DFT results

According to DFT-r2SCAN, La2Y2Al3Ga (P-4m2) has a crystal density of 4.980 g/cm3, a mean NN distance of 3.197 Å, an a of 5.223 Å, a c-axis length of 7.410 Å, a mean Al–neighbor distance (8 nearest neighbors) of 3.205 Å and a mean Ga–neighbor distance (8 nearest neighbors) of 3.194 Å.